Computed values

monoclinic C$_2$N$_8$Sc$_5$Th$_2$Zr$_3$ [#8]
functional: DFT (r2SCAN)
energy of formation: -1.7 eV/atom

cubic CRe$_2$Ta$_3$ [#213]
functional: DFT (r2SCAN)
volume: 15 Å³/atom

orthorhombic Cu$_2$Nb$_2$SSe$_3$ [#19], elements: metals
functional: r2SCAN+rVV10
energy of the cheapest swap of two unlike atoms: 4.56 eV

tetragonal CsGe$_3$Ir$_3$Th [#129]
functional: r2SCAN+rVV10
density: 9.90 g/cm³
energy above competing phases: 63 meV/atom
cohesive energy: 5.87 eV/atom
states at Fermi level: 0.39 per eV per atom